Calculated properties

LiInPaBr6 (space group P-31c)
functional: r2SCAN+rVV10
net moment: 0.1 μB per atom

monoclinic Ag3 Au2 Pt2 (space group C2/m)
functional: DFT (r2SCAN)
electrons per atom (filled shells, Pt 5d): 9.2
band centre from the Fermi level (filled shells, Pt 5d): -2.40 eV
electrons per atom (filled shells, Ag 4d): 9.8
band centre from the Fermi level (filled shells, Ag 4d): -4.50 eV
electrons per atom (filled shells, Au 5d): 9.8
band centre from the Fermi level (filled shells, Au 5d): -4.25 eV

trigonal Ag1 Mg6 Pd2 (space group P-3m1)
functional: DFT (r2SCAN)
states at the Fermi level: 0.34 per eV per atom

triclinic In1 P3 Rb6 (space group P1)
functional: hybrid DFT (HSE06)
computed least direct gap: 1.38 eV
computed band gap with spin-orbit coupling: 1.34 eV